| crystal | space group | method | result | expt. |
|---|---|---|---|---|
| Ni$_6$Ga$_2$N | P4/mmm | r2SCAN | electrons per atom (filled shells, N 2p) 4.3; band centre from the Fermi level (filled shells, N 2p) -7.27 eV | - |
| C$_7$H$_8$ClN$_3$O$_4$ | Cc | r²SCAN+rVV10 | elastic constant (C11) 21.2 GPa; elastic constant (C12) 14.9 GPa; elastic constant (C13) 14.4 GPa; elastic constant (C22) 23.6 GPa; elastic constant (C23) 11.4 GPa; elastic constant (C33) 21.7 GPa | - |
| LaZrPd4Al2 | P-6m2 | r2SCAN | volume 18.8 Å³/atom | - |
| Ti$_5$Ta$_2$Co$_2$Zn | P4/mbm | r2SCAN | electrons per atom (filled shells, Zn 3d) 9.9; band centre from the Fermi level (filled shells, Zn 3d) -7.47 eV | - |
| KGaAs$_2$O$_7$ | P$\bar{1}$ | r2SCAN | energy above hull 0.0 meV/atom; cohesive energy 4.35 eV/atom; density 4.03 g/cm³ | density 4.065 g/cm³ (triclinic, calculated from X-ray cell) |
| Hf$_2$CrNi$_9$ | P4/mmm | r²SCAN + spin-orbit coupling | magnetic anisotropy constant -0.51 MJ/m³; magnetic anisotropy energy -0.46 meV per magnetic atom; spin magnetisation 0.20 T | - |
| MgNi$_4$Si$_6$ | I$\bar{4}$2m | r2SCAN | resistivity times mean free path along worst axis 28.7 ×10⁻¹⁶ Ω m² | - |
| Na$_2$CaNpF$_8$ | I$\bar{4}$m2 | r2SCAN | magnetisation 0.22 T | - |
| RaTe$_2$O$_6$ | Cmcm | r2SCAN | distance to the next valence band 0.03 eV | - |
| Hf$_2$MnNi$_9$ | P4/mmm | r2SCAN | mean Bader basin volume (Hf) 11.9 Å³; mean Bader basin volume (Mn) 10.3 Å³; mean Bader basin volume (Ni) 12.4 Å³ | - |
| Ta2W | C2/m | r2SCAN | elastic constant (C44) 63.2 GPa; elastic constant (C55) 74.0 GPa; elastic constant (C66) 69.4 GPa; elastic constant (C15) 4.8 GPa; elastic constant (C25) 6.3 GPa; elastic constant (C35) 0.0 GPa | - |
| SnTaNbO$_6$ | Cm | r²SCAN shifted to the HSE06 gap | onset of direct absorption at 1 per μm 3.61 eV; computed onset above band gap 0.50 eV; onset of direct absorption at 10 per μm 3.68 eV; direct absorption at 589 nm 0.00 per μm; efficiency of an ideal solar cell 0.5 μm thick by direct absorption 0.7 % | - |
| TlNp(SO4)2 | C2/m | r2SCAN | computed band gap 1.86 eV | - |
| SrCuN | Pnma | r2SCAN | electrons per atom (filled shells, Cu 3d) 9.5; band centre from the valence band top (filled shells, Cu 3d) -2.98 eV; electrons per atom (filled shells, N 2p) 4.7; band centre from the valence band top (filled shells, N 2p) -2.82 eV | - |
| La$_2$FeAuN | P4/mmm | r2SCAN | states at the Fermi level 0.54 per eV per atom | - |
| Bi$_3$PS$_3$ | P2$_1$/m | r²SCAN+rVV10 | nearest neighbours (Bi–S) 2.56 Å; nearest neighbours (Bi–P) 2.79 Å | - |